formula; symmetry; system; method; defect formation energy [eV]
Ba2LaNbO6; P2_1/c; neutral V_Ba, 40-atom supercell, referenced to the pure elements; r2SCAN; 8.48